According to LC-ωPBE-D3(BJ)/SMD//B3LYP-D4, the aqueous cleavage of the Si-H bond of SiH(NH2)2-H (a cluster model of hydrogen-rich nitride or polysilazane) by HF (plus 3 explicit H2O, etchant conc. 1 M, proceeding associatively) (remark: this method missed its lab check; probably overstates the barrier, as another protonated group would leave first) has a Gibbs energy of activation at 25 °C taken as the largest increase from the reactants or any preceding minimum of 87.1 kJ/mol and a decadic logarithm of the Eyring–Polanyi rate per bond in s⁻¹ at 25 °C with etchant at 1 mol dm⁻³ of -2.5.
According to PBE0-D3(BJ)/SMD//B3LYP-D4, the aqueous cleavage of the Si-Ge bond of Si(OH)-Ge at a corner of a ten-atom cage cut from silicon and capped with H, as on a (111) face, with Si elsewhere (a cluster model of SiGe) by HF2⁻ (3 further explicit waters, etchant at 1 mol/L, an alternative to the lowest path found, associative path) (remark: this method missed its lab check; ωB97M-V's barriers for Ge and SiGe are far above those from measured etch rates) has a Gibbs energy of activation at 25 °C taken as the largest increase from the reactants or any preceding minimum of 71.5 kJ/mol.
According to ωB97M-V/SMD//B3LYP-D4, the aqueous cleavage of the Ge-O bond of Ge(GeH3)(OH)2-OGeH3 (a cluster model of germanium's native oxide) by H2O2 (keeping its O-O bond) (associative alternative to the lowest reaction path identified, at 1 M etchant with 3 more explicit waters) (remark: this method missed its lab check) has a Gibbs energy of activation at 25 °C taken as the largest increase from the reactants or any preceding minimum of 85.2 kJ/mol.
At the r²SCAN-D4/SMD//B3LYP-D4 level, the Si–O bond-breaking reaction of the SiO2 model cluster Si(OH)F2-OSi(OH)3 with HO2⁻ (O–O bond retained) in water (plus 3 explicit H2O, etchant conc. 1 M, proceeding associatively) (remark: this method missed its lab check) shows an effective activation Gibbs energy at 25 °C (maximum rise above the lowest preceding minimum, reactants and off-path minima included) of 64.4 kJ/mol and a decadic logarithm of the Eyring–Polanyi rate per bond in s⁻¹ at 25 °C with etchant at 1 mol dm⁻³ of 1.5.
According to r²SCAN-D4/SMD//B3LYP-D4, aqueous Sc-N scission with H3PO4 as the etching species (ScCl2(H2O)-NHSc(OH)2(H2O) cluster for ScN) (pathway other than the lowest located, new ligand first coordinates at the metal center, 3 additional waters treated explicitly, 1 molar etchant) (remark: this method missed its lab check; the metal has fewer neighbors than in many solids, so may react far more easily than its film; the metal may hold too few waters; ωB97M-V's barriers on metals are below measured ones; forms with a further bridge, which can be much lower, were left out) has a Gibbs energy of activation at 25 °C taken as the largest increase from the reactants or any preceding minimum of 69.1 kJ/mol.
According to r²SCAN-D4/SMD//B3LYP-D4, the aqueous cleavage of the Si-N bond of Si(OH)3-NHSiH3 (a cluster model of silicon nitride) by HF2⁻ (2 further explicit waters, etchant at 1 mol/L, associative path) (remark: this method missed its lab check; ωB97M-V's Si-N barriers are far below those from measured etch rates) has a Gibbs energy of activation at 25 °C taken as the largest increase from the reactants or any preceding minimum of 44.0 kJ/mol and a decadic logarithm of the Eyring–Polanyi rate per bond in s⁻¹ at 25 °C with etchant at 1 mol dm⁻³ of 5.1.
According to ωB97M-V/C-PCM//B3LYP-D4, the aqueous cleavage of the Si-O bond of Si(OH)2F-OSiH3 (a cluster model of SiO2) by water (2 further explicit waters, in pure water, associative path) (remark: this method missed its lab check) has a Gibbs energy of activation at 25 °C taken as the largest increase from the reactants or any preceding minimum of 70.0 kJ/mol and a log10 k (Eyring, per bond, k in s⁻¹, 25 °C, pure water) of 0.5.
At the LC-ωPBE-D3(BJ)/SMD//B3LYP-D4 level, the Ga–N bond-breaking step in the wet etching of GaN (modeled by the Ga(OH)2(H2O)-NHGa(OH)2(H2O) cluster) by CH3COOH(aq) (3 additional explicit water molecules, 1 M etchant, pathway in which the metal first binds the incoming group) (remark: this method missed its lab check; the metal has fewer neighbors than in many solids, so may react far more easily than its film; the metal may hold too few waters; ωB97M-V's barriers on metals are below measured ones; forms with a further bridge, which can be much lower, were left out) shows a Gibbs energy of activation at 25 °C taken as the largest increase from the reactants or any preceding minimum of 58.1 kJ/mol and a decadic logarithm of the Eyring–Polanyi rate per bond in s⁻¹ at 25 °C with etchant at 1 mol dm⁻³ of 2.6.